First-principles data

Compound	Space group	Functional	Remark	Result
trigonal MnBPO4(OH)2	P3121, No. 152	r²SCAN+U	-	energy above the convex hull 0.0 meV atom⁻¹; ρ 3.03 g/cm^3
triclinic SrZnSn(PO4)2	P-1, No. 2	r2SCAN	-	m_e* (DOS) 5.6 m_e; effective density of states at the conduction band edge at 300 K 3.3e+20 cm⁻³; E_CB2 − E_CB1 0.40 eV; hole effective mass 3.7 m_e; density of states effective mass of holes 7.2 m_e; effective density of states in the valence band at 300 K 4.9e+20 cm⁻³
orthorhombic Mg4NiGa3	Pmm2, No. 25	r2SCAN	-	plasma energy 5.49 eV; root-mean-square Fermi velocity 8.11 ×10⁵ m/s; resistivity–mean free path product (ρλ) 14.6 ×10⁻¹⁶ Ω m²; min. plasma freq. 3.27 eV; max. plasma freq. 6.84 eV; resistivity–mean free path product along the best axis 10.8 ×10⁻¹⁶ Ω m²
tetragonal TlGdSe4	P4/nbm, No. 125	r²SCAN+rVV10	-	m_e* (∥ ab) 0.28 m_e; c-axis electron effective mass 0.96 m_e
cubic Ba2ScSnO6	Fm-3m, No. 225	r2SCAN	-	spectral reflectance R(λ) at 450 nm 9 %; spectral reflectance R(λ) at 550 nm 6 %; spectral reflectance R(λ) at 633 nm 3 %; spectral reflectance R(λ) at 650 nm 3 %
orthorhombic SrIrO4	Cmc21, No. 36	r2SCAN	-	site-averaged Ir spin moment (incl. induced contributions) 2.59 Bohr magnetons
tetragonal Sr2NiPd3Sb4	P-4m2, No. 115	r2SCAN	-	5p orbital population per Sb atom (occupied states) 3.7; antimony 5p band centre (filled states only, Fermi level at zero) -3.34 eV
triclinic C14H14Mn2NO8P	P-1, No. 2	r²SCAN+rVV10	-	2p orbital population per C atom (occupied states) 2.6; normalized first moment of the occupied C 2p projected density of states about the VBM -5.25 eV; 3p orbital population per P atom (occupied states) 2.8; normalized first moment of the occupied P 3p projected density of states about the VBM -3.25 eV; 2p orbital population per O atom (occupied states) 4.4; normalized first moment of the occupied O 2p projected density of states about the VBM -6.16 eV
orthorhombic Nb14RuPd	Cmmm, No. 65	r2SCAN	-	plasma energy 5.11 eV; root-mean-square Fermi velocity 4.40 ×10⁵ m/s; resistivity–mean free path product (ρλ) 9.15 ×10⁻¹⁶ Ω m²; min. plasma freq. 4.49 eV; max. plasma freq. 5.88 eV; resistivity–mean free path product along the best axis 7.07 ×10⁻¹⁶ Ω m²
Hf4GaN2	Cmcm	r2SCAN	-	average Hf Bader charge 1.44 e; average Ga Bader charge -1.74 e; average N Bader charge -2.01 e
monoclinic SmDy3S6	P21/m, No. 11	HSE06	4f levels left out	computed minimum vertical gap between the valence and conduction bands 1.84 eV
cubic CaCo4Sn12	Im-3, No. 204	r2SCAN	-	magnetic moment per atom 0.00 Bohr magnetons per atom